RPBE//rev-vdW-DF2 predicts that the reaction Ru(PhEt)(chd)* → Ru(cyclo[C(CH2CH2)CHCHCHCHCH])(chd)* + H* on Ru(10-15) precovered with 5.9 O per nm² (1.69 nm² cell, PhEt: ethylbenzene, chd: 1,3-cyclohexadiene) (remark: the layer rearranges into a higher form than its reference, and a lower one may exist; the search may have missed a lower arrangement of the layer) has an energy of the transition state relative to the gas-phase reactant of 1.02 eV.
rev-vdW-DF2 predicts that the reaction RhCp(CO)2* → RhCp(CO)* + CO* on Rh(211) precovered with 7.9 NH per nm² (1.78 nm² cell) (remark: this method missed its lab check on clean surfaces' barriers; the barrier may be too high, as the path starts above the reactants' lowest state) has an energy of the transition state relative to the gas-phase reactant of -1.96 eV and an energy of the transition state less that on the clean surface, both relative to the gas of 2.66 eV.
rev-vdW-DF2 gives the reaction N2H4* → NH2NH* + H* on Mo(110) precovered with 2.7 N(CH3)2 per nm² (1.12 nm² cell) (remark: this method missed its lab check on clean surfaces' barriers; any barrier to entering the layer is left out) an energy of the transition state relative to the gas-phase reactant of -0.94 eV.